Simulation summary

| formula | system | functional | remark | result |
|---|---|---|---|---|
| reaction Ir(EtCp)(cod)* → Ir(cod)* + (EtCp)* on Ir(111) | cod: 1,5-cyclooctadiene | RPBE//rev-vdW-DF2 | the saddle is mainly another motion than the bond's breaking | apparent activation energy relative to the gas-phase reactant 1.62 eV |
| the reaction Ru(acac)2(CO)2* → Ru(CH3C(O)CHC(CH2)O)(acac)(CO)2* + H* on Ru(0001) precovered with 7.5 H per nm² | 1.59 nm² cell, acac: acetylacetonate | r2SCAN+rVV10//rev-vdW-DF2 | the same calculation in rev-vdW-DF2 missed its lab check on clean surfaces' barriers; any barrier to entering the layer is left out | apparent activation energy relative to the gas-phase reactant -3.19 eV |
| the reaction AlH2I* → AlH2* + I* on Mo(110) | - | r2SCAN+rVV10//rev-vdW-DF2 | the same calculation in rev-vdW-DF2 missed its lab check | apparent activation energy relative to the gas-phase reactant -4.09 eV |
| reaction Cu(P(CH3)3)(acac)* → Cu(P(CH3)3)* + acac* on Al-terminated θ-CuAl2(001) | acac: acetylacetonate | RPBE//rev-vdW-DF2 | the barrier may be too low, as DFT didn't follow the whole path | apparent activation energy relative to the gas-phase reactant -1.59 eV |
| release of N,N'-dimethylacetamidinate from adsorbed Al(Me-amd)(CH3)2 as Me-amd*, leaving Al(CH3)2*, on Al/Co-terminated CoAl(110) | Me-amd: N,N'-dimethylacetamidinate | optB88-vdW//rev-vdW-DF2 | the same calculation in rev-vdW-DF2 missed its lab check; the barrier may be far too high, as the path may not begin at the reactant's lowest pose | apparent activation energy relative to the gas-phase reactant -1.51 eV |
| the reaction HCl* → Cl* + H* on Si-terminated tetragonal MoSi2(112) precovered with 14.5 O per nm² | 1.24 nm² cell | RPBE//rev-vdW-DF2 | the layer has a lower arrangement that the search missed; the surface itself rearranges; the layer rearranges into a higher form than its reference, and a lower one may exist; may include a further rebuilding of the surface | apparent activation energy relative to the gas-phase reactant 0.94 eV; ΔΔE_TS (covered − clean, each vs. gas phase) 0.65 eV |
| reaction AlH3(N(CH3)3)* → AlH3* + N(CH3)3* on Al/Ni-terminated NiAl(110) precovered with 6.4 Cl per nm² | periodic surface cell of 0.94 square nanometres | r2SCAN+rVV10//rev-vdW-DF2 | the same calculation in rev-vdW-DF2 missed its lab check on clean surfaces' barriers; the search may have missed a lower arrangement of the layer; only an estimate, as no saddle converged | apparent activation energy relative to the gas-phase reactant -1.40 eV |
| reaction Rh(cod)(Cp)* → Rh(Cp)* + cod* on Rh(111) precovered with 5.1 O per nm² | 1.57 nm² cell, cod: 1,5-cyclooctadiene | rev-vdW-DF2 | this method missed its lab check on clean surfaces' barriers; any barrier to entering the layer is left out; DFT didn't follow the whole path | apparent activation energy relative to the gas-phase reactant 0.17 eV |